SiH₃OC(CH₃)(CHC(CH₃)(O)) adsorbate on Ir(211); optB88-vdW//rev-vdW-DF2 (remark: the same calculation in rev-vdW-DF2 missed its lab check; a lower, chelated state may have been missed; some starts fell apart, so it may be short-lived); adsorption energy E_ads (negative = bound) -2.80 eV; formation energy (gas-phase reference states: CH₄, H₂O, SiH₄, H₂) 2.20 eV
SiH2I2 adsorbed on hydroxylated anatase TiO2(001), with 4.7 terminal OH per nm², coverage 0.78 per nm², intact; RPBE-D3//r²SCAN+rVV10 (remark: not checked against measurements; the real surface's reconstruction is left out; at best metastable, as a reacted form is lower in r2SCAN+rVV10); adsorption energy (negative if bound) -0.64 eV
Hf(OMe)4 adsorbed on diamond(100)-(2×1), with one H on each dimer atom, coverage 0.99 × 10¹⁴ cm⁻², molecular state; rev-vdW-DF2//r²SCAN+rVV10 (remark: not checked against measurements; counts from the monomer, though the vapour can be largely dimers); adsorption energy (negative if bound) -0.45 eV
atomic O on bare m-HfO₂ (1̄11), coverage of 0.76 nm⁻²; RPA@PBEsol//r²SCAN+rVV10 (remark: not checked against measurements); adsorption energy (negative if bound) -2.31 eV
NH3 adsorbed on GaN(0001), with NH2 on three in four of the top Ga atoms and NH3 on the rest, coverage 0.95 per nm², intact; RPA@PBEsol//r²SCAN+rVV10 (remark: not checked against measurements; the slab has an unscreened polarization field); adsorption energy (negative if bound) -0.21 eV
Al(CH₃)₂Cl adsorbed on the W(110) surface; optB88-vdW//rev-vdW-DF2 (remark: the same calculation in rev-vdW-DF2 missed its lab check; some starts fell apart, so it may be short-lived); adsorption energy E_ads (negative = bound) -2.03 eV; E_f (vs. Al(s), CH₄(g), HCl(g), H₂(g)) -2.10 eV
MeOH adsorbed on fluorinated bixbyite In2O3(111), with 3.4 bridging F per nm², coverage 0.56 per nm², intact; ωB97M-V//r²SCAN+rVV10 (remark: not checked against measurements); adsorption energy (negative if bound) -1.29 eV
SOCl₂ adsorbed on the hydroxylated monoclinic ZrO₂ (1̄11) surface (4.5 bridging OH/nm²), coverage 0.75 × 10¹⁴ cm⁻², molecular state; r²SCAN+rVV10 (remark: not checked against measurements; at best metastable, as a reacted form is lower in r2SCAN+rVV10); adsorption energy (negative if bound) -0.97 eV
GaEt3 adsorbed on α-cristobalite SiO2(101) with 4.9 Si-CH3 per nm², coverage 0.61 × 10¹⁴ cm⁻², molecular state; HSE06-D3//r²SCAN+rVV10 (remark: not checked against measurements); adsorption energy (negative if bound) -0.64 eV
AlH(N(CH3)2)2 adsorbed on Al/Sc-terminated Al3Sc(111); RPBE//rev-vdW-DF2 (remark: the same calculation in rev-vdW-DF2 missed its lab check); adsorption energy E_ads (negative = bound) -0.93 eV; E_f (vs. Al(s), CH₄(g), NH₃(g), H₂(g)) 3.63 eV
HCl adsorbed on amorphous Si3N4 with 4.3 NH2 and 4.3 NH per nm², coverage 0.86 per nm², intact; CCSD(T)-corrected RPA+rSE//r²SCAN+rVV10 (remark: not checked against measurements; one small patch, and a learned potential made the glass; the surface is metastable, as it has a lower form; at best metastable, as a reacted form is lower in r2SCAN+rVV10); adsorption energy (negative if bound) -0.22 eV
B(NMe2)3 adsorbed on hydroxylated α-Al2O3(0001), with 15.3 bridging OH per nm², coverage 0.73 × 10¹⁴ cm⁻², molecular state; RPBE-D3//r²SCAN+rVV10 (remark: not checked against measurements); adsorption energy (negative if bound) -0.79 eV
Al(C2H5)F2 adsorbed on Al-terminated Al3Ta(110); RPBE//rev-vdW-DF2 (remark: the same calculation in rev-vdW-DF2 missed its lab check); adsorption energy E_ads (negative = bound) -1.36 eV; E_f (vs. Al(s), CH₄(g), HF(g), H₂(g)) -2.30 eV
SiHMe3 adsorbed on bare Cu(111), coverage 1.14 × 10¹⁴ cm⁻², molecular state; rev-vdW-DF2 (remark: the same calculation in r2SCAN+rVV10 missed its lab check); adsorption energy (negative if bound) -0.54 eV
tricarbonyl(1,3-cyclohexadiene)ruthenium adsorbed on Co(0001), with a full layer of H in fcc hollows, coverage 1.19 × 10¹⁴ cm⁻², molecular state; r²SCAN+rVV10 (remark: not checked against measurements); adsorption energy (negative if bound) -0.65 eV
C6H5NH2 adsorbed on bare Ru(0001), coverage 0.99 × 10¹⁴ cm⁻², molecular state; RPA@PBEsol//r²SCAN+rVV10 (remark: this method missed its lab check); adsorption energy (negative if bound) -2.94 eV